First-principles data

| Formula | Symmetry | Method | Theoretical density [g/cm3] | Average nearest-neighbour interatomic distance [Å] | Cell length a [Å] | b [Å] | Lattice parameter c [Å] | Mean Ge-site bond distance (CN = 4) [Å] |
|---|---|---|---|---|---|---|---|---|
| SnGe₂O₆ | C222, orthorhombic | PBE | 3.537 | 1.773 | 5.532 | 9.891 | 6.178 | 1.751 |